Computed values

C₁₄H₈Cl₄K₂O₅ (C2/c) was studied in r2SCAN + SOC, where its energy separation of the spin-split valence bands equals 0.00 meV, its coefficient α of the SOC-induced valence-band spin splitting equals 0.00 eV Å, its conduction-band spin splitting equals 0.00 meV and its spin-splitting coefficient α_CB equals 0.00 eV Å.